an antiparallel bilayer of InSe in AbbA BaaB stacking, sites lettered from the bottom, anions in capitals
functional: HSE06 on r2SCAN+rVV10 geometries
remark: not checked against measurements
theoretical E_gap: 1.89 eV

monoclinic (P21/c) HfO2 with Y on 12.5% of the cation sites and compensating vacancies on 3.12% of the O sites, clamped to the polar phase's (001) plane at 0% biaxial strain, in its own lowest orientation, one quasi-random Hf28Y4O62 cell
functional: PBEsol
remark: not checked against measurements
theoretical E_gap (counting any defect levels): 3.73 eV

m-HfO2 (space group P21/c) with substitutional Al at 12.5% and Ti at 6.25% of cation sites plus charge-compensating vacancies at 3.12% of O sites, relaxed lattice parameters and positions (zero stress), one Hf26Al4Ti2O62 SQS, no configurational averaging
functional: HSE06 on r2SCAN+rVV10 geometries
remark: not checked against measurements
theoretical E_gap (counting any defect levels): 4.60 eV

tetragonal HfO2 (P42/nmc), lattice-matched to the polar phase's (101) plane under -1% biaxial strain, in its own preferred orientation by energy
functional: HSE06 on r2SCAN+rVV10 geometries
remark: not checked against measurements
theoretical E_gap: 6.35 eV

wurtzite GaN with Er on 16.7% of the cation sites, stress-free, one quasi-random Ga40Er8N48 cell
functional: HSE06 on r2SCAN+rVV10 geometries
remark: this method missed its lab check; 4f levels left out
theoretical E_gap (counting any defect levels): 3.19 eV

Mg-substituted polar orthorhombic HfO2 with Mg on 3.12% of cation sites and 1.56% of the O sites vacant to compensate it, zero pressure, single Hf31MgO63 SQS realization, lowest switching path found with all atoms free to move independently, 32 f.u.
functional: HSE06 on r2SCAN+rVV10 geometries
theoretical E_gap (at the transition state): 5.50 eV

antipolar o-ZrO2 (Pbca) with 9.38% Ca cation substitution compensated by 4.69% vacancies on the O sublattice, relaxed lattice parameters and positions (zero stress), one Zr29Ca3O61 SQS, no configurational averaging
functional: PBEsol
remark: not checked against measurements
theoretical E_gap (counting any defect levels): 3.71 eV

(Gd, Ta) co-doped monoclinic HfO2 (P21/c) with 3.12% Gd and 3.12% Ta on the cation sites, relaxed lattice parameters and positions (zero stress), one Hf30GdTaO64 SQS, no configurational averaging
functional: HSE06
remark: not checked against measurements; 4f levels left out
theoretical E_gap (counting any defect levels): 5.25 eV

polar o-phase (Pca21) Hf0.5Zr0.5O2 containing uncompensated O vacancies at a site concentration of 3.12%, relaxed lattice parameters and positions (zero stress), one Hf16Zr16O62 SQS, no configurational averaging
functional: HSE06 on r2SCAN+rVV10 geometries
remark: not checked against measurements
theoretical E_gap (counting any defect levels): 2.36 eV

WSe2/MoSe2/WSe2 trilayer with AbA CaC AcA stacking (bottom to top), site letters run upward, cations lowercase and anions uppercase, layers constrained to equal in-plane lattice constants
functional: HSE06 on r2SCAN+rVV10 geometries
remark: not checked against measurements
theoretical E_gap: 1.60 eV

bilayer of α-In2Se3-type Ga2S3 (fourfold side down) on α-In2Se3-type Ga2S3 (fourfold side up) in AcBbA CbBaC stacking, stacking listed bottom to top, anions in uppercase
functional: r2SCAN+rVV10
remark: not checked against measurements
theoretical E_gap: 2.07 eV

Sr-doped m-HfO2 (P21/c), 9.38 cat% Sr, with 4.69% compensating O vacancies, relaxed lattice parameters and positions (zero stress), one Hf29Sr3O61 SQS, no configurational averaging
functional: HSE06 on r2SCAN+rVV10 geometries
remark: not checked against measurements
theoretical E_gap (counting any defect levels): 5.22 eV

orthorhombic antipolar ZrO2 (space group No. 61, Pbca) containing silicon on 6.25% of its cation sites, in-plane lattice fixed to the polar phase's (001) plane at -1% biaxial strain, most stable orientation of this phase, one Zr30Si2O64 special quasirandom structure
functional: HSE06 on r2SCAN+rVV10 geometries
remark: not checked against measurements
theoretical E_gap (counting any defect levels): 5.08 eV

Hf-doped wurtzite AlN with Hf on 18.8% of cation sites and charge-compensating vacancies on 6.25% of cation sites, zero pressure, single Al36Hf9N48 SQS realization, lowest switching path found with all atoms free to move independently, 48 f.u.
functional: HSE06 on r2SCAN+rVV10 geometries
theoretical E_gap (at the transition state): 3.88 eV

monoclinic (P21/c) HfO2 with La on 12.5% of the cation sites and compensating vacancies on 3.12% of the O sites, with the dopants clustered on neighbouring sites, Hf28La4O62 cell at its equilibrium lattice parameters
functional: LDA
remark: not checked against measurements
theoretical E_gap (counting any defect levels): 3.74 eV

wurtzite AlN with 16.7% Mg and 16.7% Hf on the cation sublattice, zero pressure, single Al32Mg8Hf8N48 SQS realization, lowest switching path found with all atoms free to move independently, 48 f.u.
functional: HSE06 on r2SCAN+rVV10 geometries
theoretical E_gap (at the transition state): 3.25 eV

rutile TiO2, (001) film strained 50% of the way to the lattice of RhO2, space group P42/mnm
functional: HSE06 on r2SCAN+rVV10 geometries
remark: not checked against measurements
theoretical E_gap: 3.43 eV

orthorhombic strontium tin oxide (Pnma)
functional: DD-PBE0 on r2SCAN+rVV10 geometries
theoretical E_gap: 4.14 eV
lab value: optical gap = 3.88 eV (orthorhombic, powder, UV-Vis reflectance)

zinc blende AlN with Ga on 83.3% of the cation sites, stress-free, one quasi-random Ga40Al8N48 cell
functional: HSE06 on r2SCAN+rVV10 geometries
remark: this method missed its lab check
theoretical E_gap (counting any defect levels): 3.43 eV

perovskite SrZrO3, (110) film at 0% biaxial strain, space group P-1
functional: DD-PBE0 on r2SCAN+rVV10 geometries
remark: not checked against measurements
theoretical E_gap: 5.77 eV

the 180° domain wall on (010) in polar orthorhombic (Pca21) ZrO2, with the tetragonal pattern reversed and the polar layers in register, which is locally Pbca, at +2% biaxial strain across the polar axis
functional: HSE06 on r2SCAN+rVV10 geometries
remark: not checked against measurements
theoretical E_gap (of a single domain, on the supercell's k-mesh): 5.53 eV
theoretical E_gap (with the walls, on the supercell's k-mesh): 5.36 eV
VBM energy measured from the VBM of a single domain: -0.01 eV
CBM shift with respect to the single domain: -0.17 eV

La-substituted GaN in the layered hexagonal phase, kept flat, with La at 8.33% cation-site occupancy, epitaxially strained to the (0001) plane of the wurtzite phase at 0% biaxial strain, single Ga44La4N48 SQS
functional: PBEsol
remark: the same calculation in HSE06 missed its lab check
theoretical E_gap (counting any defect levels): 1.53 eV

vacancy-compensated Ge-doped Al0.67Sc0.33N in the layered hexagonal phase, kept flat, with 12.5% Ge and 4.17% vacancies per cation site, relaxed lattice parameters and positions (zero stress), one Al24Sc16Ge6N48 SQS, no configurational averaging
functional: HSE06 on r2SCAN+rVV10 geometries
remark: this method missed its lab check
theoretical E_gap (counting any defect levels): 3.06 eV

zinc blende Al0.75Sc0.25N with In on 16.7% of the cation sites, stress-free, one quasi-random Al28Sc12In8N48 cell
functional: HSE06 on r2SCAN+rVV10 geometries
remark: this method missed its lab check
theoretical E_gap (counting any defect levels): 3.85 eV